Calculated properties

Al2CoCu3Ti2 in Pm, #6, Ti(Al)^{0} (5-fold site), 32-atom supercell
functional: r²SCAN
N(E) within ~0.4 eV of E_F: 0.672 states/eV per atom

MoN3W2 in P1, #1, v(Mo)^{0}, 36-atom supercell
functional: DFT-LDA
N(E) within ~0.4 eV of E_F: 0.449 states/eV per atom

Hf2S10TaZr2 in P-3m1, #164, v(S)^{0} (site 1 of 5), 45-atom supercell
functional: HSE06+D3(BJ)
N(E) within ~0.4 eV of E_F: 0.276 states/eV per atom

CrFeIr2 in Pmm2, #25, C(i)^{0}, 32-atom supercell
functional: GGA-PBEsol
remark: doubtful: the cells may be in different spin or electronic states, so their differences needn't come from the stated change
N(E) within ~0.4 eV of E_F: 0.911 states/eV per atom

Ba11Sr3 in C2/m, #12
functional: DFT-LDA
N(E) within ~0.4 eV of E_F: 1.839 states/eV per atom

cubic Laves phase Co2Ti, Ge(Ti), 1 out of 8
functional: r²SCAN
N(E) within ~0.4 eV of E_F: 1.002 states/eV per atom
spin polarization P close to the Fermi level: -35.06 %
total spin magnetic moment of the cell: 17.08 Bohr magnetons
max. atomic spin moment m_s: 1.548 Bohr magnetons

HfIrSb in P-42m
functional: HSE
N(E) within ~0.4 eV of E_F: 0.130 states/eV per atom

CGaV2 in P6_3/mmc, #194
functional: r²SCAN+rVV10
N(E) within ~0.4 eV of E_F: 0.553 states/eV per atom

ordered Sn0.25Si0.75 in P3m1, #156, v(Sn)^{0} (site 2 of 2), 32-atom supercell
functional: DFT-LDA
remark: doubtful: a label or description may not fit the structure that was computed
N(E) within ~0.4 eV of E_F: 0.145 states/eV per atom

corundum-type Ti2O3 in R-3c, Mn substituting for Ti, 1 in 16
functional: r²SCAN
N(E) within ~0.4 eV of E_F: 0.383 states/eV per atom
spin polarization P close to the Fermi level: -4.35 %
total spin magnetic moment of the cell: 4.064 Bohr magnetons
max. atomic spin moment m_s: 4.098 Bohr magnetons

BiCoLa2Zn in P4/mmm, #123, Au(Zn), 1 out of 6
functional: GGA-PBEsol
N(E) within ~0.4 eV of E_F: 0.451 states/eV per atom

Al2C2Hf3Nb in P3m1, #156, C(Al)^{0} (next to 6 Al and 6 Hf), 32-atom supercell
functional: HSE
N(E) within ~0.4 eV of E_F: 0.266 states/eV per atom

Ag10AuPt in Cm, #8
functional: vdW-DF
N(E) within ~0.4 eV of E_F: 0.275 states/eV per atom

WTi2VO8 in Cmmm
functional: r²SCAN
remark: not the ground state
N(E) within ~0.4 eV of E_F: 0.333 states/eV per atom
spin polarization P close to the Fermi level: 58.25 %
max. atomic spin moment m_s: 1.823 Bohr magnetons

In3Pd2 in P-3m1, #164, As(In) (6-fold site), 1 out of 18
functional: BEEF-vdW
N(E) within ~0.4 eV of E_F: 0.322 states/eV per atom

Ta4AlC3 in P63/mmc, F substituting for C (site 2 of 2), 16.7% F
functional: DFT-LDA
N(E) within ~0.4 eV of E_F: 0.413 states/eV per atom